DFT results

Compound, Functional, Remark, Result
Re single atom on freestanding graphene with a one-hexagon pore whose 6 edge atoms are singly passivated by H, HSE06+rVV10 on r2SCAN+rVV10 geometries, the same calculation in r2SCAN+rVV10 missed its lab check; a lower state that displaces an atom of the sheet isn't counted, energy relative to an adatom on the pristine sheet (at its deepest site) -0.54 eV
lone Re atom on a substrate-free h-BN monolayer having a single vacancy at an B site, RPBE on r2SCAN+rVV10 geometries, the same calculation in r2SCAN+rVV10 missed its lab check, energy relative to an adatom on the pristine sheet (at its deepest site) -8.47 eV; energy relative to an adatom on the pristine sheet (at the transition state for passing through) -7.16 eV